Calculated properties

compound, case, theory, remark, result
TMS-functionalized amorphous SiO2 with 2.1 O-TMS groups/nm² and 2.1 OH groups/nm², "etch step (*O)3Si(OH) + HF(g) + NH3(g) → (*O)2SiF(OH) + *OH + NH3(g) (HF breaking the Si-O back bond, with NH3 as the proton's relay), Si site with initial Si-O bond lengths of 1.60, 1.61, 1.62 and 1.65 Å, cleavage of the 1.61 Å bond, 1.45 nm² surface cell", rev-vdW-DF2//r2SCAN+rVV10, r2SCAN+rVV10 missed its lab check on barriers; a lower path may exist; one patch of a glass that a learned potential made; one site of one small amorphous model, "energy of the transition state with respect to the infinitely separated reactants 0.21 eV; Ea,rev (from an intermediate) 0.14 eV"
amorphous SiOₓ with x = 1.75 (modelled as Si40O70), "reaction Si-Si + HCl → Si-Cl + H-Si of one molecule with one Si-Si bond, mean over 3 typical bonds", rev-vdW-DF2 on r2SCAN+rVV10 geometries, "barely checked against measurements; the glass is a bond-switching model; probably about 0.2 eV too low, to judge by coupled cluster on molecules; many such bonds gave no path", TS energy (relative to the isolated molecule and bare glass) 1.61 eV; reaction barrier measured from the molecule's most stable state beside the bond 1.80 eV
"hydrogenated amorphous silicon carbide (a-SiC:H, 42 at.% H, Si40C44H60 cell)", "reaction Si-CH3 + CH3OH → Si-OCH3 + CH4 of one molecule with one Si-CH3 bond, at one typical 1.86 Å bond of the attacked SiC4 unit, leaving-group C attached to 3 H and 1 Si, its other bonds at 107°, 113° and 114° to this one", rev-vdW-DF2 on r2SCAN+rVV10 geometries, "barely checked against measurements; the glass is a bond-switching model; probably about 0.2 eV too low, to judge by coupled cluster on molecules", TS energy (relative to the isolated molecule and bare glass) 2.78 eV; reaction barrier measured from the molecule's most stable state beside the bond 2.42 eV